Calculated properties

formula, symmetry, case, method, result
CdIrLi2, I4/mmm, -, PET-OMat-S (machine-learned potential), elastic modulus C44 45.94 GPa; Voigt-Reuss-Hill Poisson ratio ν_VRH 0.307; polycrystalline longitudinal sound velocity 3.628 km s⁻¹; polycrystalline transverse sound velocity 1.915 km s⁻¹; Debye characteristic temperature from elastic data 258.9 K
GeSi4C2, R3m, +1.5% biaxial strain in the (0001) plane, rev-vdW-DF2, density of states within about 0.4 eV of the Fermi energy 0.153 states/eV per atom
Si5Ge6C, P3m1, +1.5% uniaxial strain along [0001], r2SCAN meta-GGA, elastic strain energy 2.654 meV/atom; uniaxial stress (tension positive) 2.863 GPa
Nb5Te4, I4/m, +2% uniaxial strain along [001], DFT-LDA, density of states within about 0.2 eV of the Fermi energy 0.669 states/eV per atom